In2NP (No. 8) | PET-OMat-S (machine-learned potential) | energy of formation: -0.01 eV per atom
HgMnSSe (No. 8), on the lattice of HgZnSSe | HSE06 | mean distance to the nearest neighbour: 2.473 Å | mean distance from the Mn site to its 4 nearest neighbours: 2.460 Å
FeCo2Al3 (I4/mmm), I4/mmm order with 67% unlike pairs | HSE06 | density of states within about 0.4 eV of the Fermi level: 0.205 states/eV per atom
Hg3Zn2CdS3Se3 (No. 8) | HSE06 | density: 6.402 g/cm³ | mean distance to the nearest neighbour: 2.480 Å | lattice constant a: 15.45 Å | lattice constant b: 4.138 Å | lattice constant c: 9.908 Å | β of the conventional cell: 105.3 °